| compound | space group | system | functional | result | experimental value |
|---|---|---|---|---|---|
| FeNi3 | Cmmm | - | DFT-PBEsol | formation energy -0.03 eV per atom | - |
| ScNb2VB4 | P1 | P1 order with 59% unlike pairs | SevenNet-0 (machine-learned potential) | volume 11.3 Å³ per atom | - |
| Ag2ClBr | R-3m | - | B3LYP | theoretical band gap 2.50 eV | - |
| Nb$_2$WMoO$_8$ | C2/m | biaxial ε$_∥$ = +2.4%, (100) plane | RPBE | density of states within about 0.4 eV of the Fermi level 0.453 states/eV per atom; spin polarisation near the Fermi level -7.56 %; largest spin moment on one atom 1.161 μB | - |
| Au$_5$HI$_4$ | I4/mmm | - | rVV10 | lowest optical phonon at the zone centre (negative if imaginary) -648.0 cm⁻¹ | - |
| In$_4$S$_3$Te$_3$ | C2/m | biaxial ε$_∥$ = +1%, (100) plane | r2SCAN+rVV10 | density of states within about 0.2 eV of the Fermi level 0.104 states/eV per atom; energy relative to the unstrained cell 1.619 meV/atom; mean in-plane stress, positive in tension 0.947 GPa | - |
| LiCrPO$_4$ | I$\bar{4}$ | - | PET-OMat-S (machine-learned potential) | bulk modulus 60 GPa | - |
| Pb$_2$ZrTiO$_6$ | Imm2 | applied [001]–[010] shear of +0.75% | DFT-PBE | mean electron effective mass 0.94 electron masses | - |
| YSc4N5 | I4/m | +2% biaxial strain in the (110) plane, other dimensions held | DFT-PBEsol | theoretical band gap 0.00 eV | - |
| h-BN | P6$_3$/mmc | applied [11$\bar{2}$0]–[1$\bar{1}$00] shear of +3.38% | GW (G₀W₀@PBE) | theoretical band gap 5.06 eV | unstrained BN (hexagonal, P63/mmc): band gap = 6.4 eV (approximate) |
| CdI2-type HfSe$_2$ | - | ε$_{biax}$ = +1.6% in the (0001) plane, all other strains zero | optB88-vdW | energy relative to the unstrained cell 5.977 meV/atom; mean in-plane stress, positive in tension 2.282 GPa | - |
| BiFe$_7$O$_{12}$ | Cm | - | DFT-r2SCAN | net magnetic moment 0.25 μB per atom | - |